crystal & case & functional & remark & result \\
\hline
bare W(100) & one impact of a neutral 8 eV He atom, incident along the normal, on a line that passes 0.90 Å from W at the top and 1.31 Å from W 1.5 Å below the top, slab at 0 K, depths below the host's highest atom, negative above it & r2SCAN molecular dynamics & one trajectory, not a mean & nearest-neighbor distance d_NN of the projectile at 19.8 fs 1.74 Å; nearest-neighbor distance d_NN of the projectile at 23.9 fs 1.72 Å; nearest-neighbor distance d_NN of the projectile at 31.1 fs 2.42 Å; nearest-neighbor distance d_NN of the projectile at 38.1 fs 2.75 Å; nearest-neighbor distance d_NN of the projectile at 44.9 fs 3.13 Å; nearest-neighbor distance d_NN of the projectile at 51.8 fs 3.71 Å \\
Cl-terminated Si(100)-(2×1) (one Cl per dimer atom) & one impact of a neutral 5 eV H atom, incident along the normal, on a line that passes 1.91 Å from Si 1.2 Å below the top and 0.14 Å from Si 2.5 Å below the top, slab at 0 K, depths below the host's highest atom, negative above it & r2SCAN molecular dynamics & one trajectory, not a mean & nearest-neighbor distance d_NN of the projectile at 12.4 fs 2.12 Å; nearest-neighbor distance d_NN of the projectile at 14.3 fs 1.50 Å; nearest-neighbor distance d_NN of the projectile at 16.7 fs 1.01 Å; nearest-neighbor distance d_NN of the projectile at 20.1 fs 1.80 Å; nearest-neighbor distance d_NN of the projectile at 26.5 fs 2.06 Å; nearest-neighbor distance d_NN of the projectile at 33.4 fs 1.85 Å \\
clean Pt(111) surface & one impact of a neutral 6.8 eV Xe atom, polar angle of incidence 45°, impact parameters of 1.72 Å and 1.99 Å with respect to two first-layer Pt atoms, surface temperature 0 K, depth counted downward from the top host atom & r2SCAN molecular dynamics & one trajectory, not a mean & nearest-neighbor distance d_NN of the projectile at 1.3 fs 4.45 Å; nearest-neighbor distance d_NN of the projectile at 24 fs 4.07 Å; nearest-neighbor distance d_NN of the projectile at 44.4 fs 3.56 Å; nearest-neighbor distance d_NN of the projectile at 64.9 fs 3.01 Å; nearest-neighbor distance d_NN of the projectile at 85.7 fs 2.51 Å; nearest-neighbor distance d_NN of the projectile at 108.5 fs 2.23 Å \\
m-HfO₂(-111) fluorinated to 18.3 F atoms/nm² & one impact of a neutral 15 eV Ar atom, incident along the normal, aimed at a point 0.1 Å from the highest Hf atom, on a line that passes 0.54 Å from F 1.8 Å above the top and 0.10 Å from Hf at the top, slab at 0 K, depths below the host's highest atom, negative above it & r2SCAN molecular dynamics & one trajectory, not a mean & nearest-neighbor distance d_NN of the projectile at 64.2 fs 2.39 Å; nearest-neighbor distance d_NN of the projectile at 92.9 fs 2.69 Å; nearest-neighbor distance d_NN of the projectile at 119.9 fs 2.23 Å; nearest-neighbor distance d_NN of the projectile at 140.9 fs 2.71 Å; nearest-neighbor distance d_NN of the projectile at 182.9 fs 3.10 Å; nearest-neighbor distance d_NN of the projectile at 203.9 fs 3.48 Å \\
monolayer MoS₂ & one impact of a neutral 25 eV Ar atom, incident along the normal, on a line that passes 0.98 Å from S at the top and 1.12 Å from Mo 1.6 Å below the top, slab at 0 K, depths below the host's highest atom, negative above it & r2SCAN molecular dynamics & one trajectory, not a mean & nearest-neighbor distance d_NN of the projectile at 72 fs 2.50 Å; nearest-neighbor distance d_NN of the projectile at 92.3 fs 2.62 Å; nearest-neighbor distance d_NN of the projectile at 109.3 fs 2.78 Å; nearest-neighbor distance d_NN of the projectile at 140 fs 3.62 Å; nearest-neighbor distance d_NN of the projectile at 155.1 fs 4.24 Å \\
rearranged NH₂/NH-functionalized a-Si₃N₄ surface & one impact of a neutral 35 eV Ar atom, incident along the normal, aimed at a point 0.1 Å from the middle of the widest gap between the top atoms, on a line that passes 1.87 Å from H 2.1 Å below the top and 0.54 Å from N 3.1 Å below the top, slab at 0 K, depths below the host's highest atom, negative above it & r2SCAN molecular dynamics & one trajectory, not a mean; a learned potential made the glass & nearest-neighbor distance d_NN of the projectile at 42.4 fs 2.26 Å; nearest-neighbor distance d_NN of the projectile at 96.5 fs 1.96 Å; nearest-neighbor distance d_NN of the projectile at 208.5 fs 2.37 Å; nearest-neighbor distance d_NN of the projectile at 254.4 fs 2.20 Å; nearest-neighbor distance d_NN of the projectile at 313.1 fs 2.76 Å \\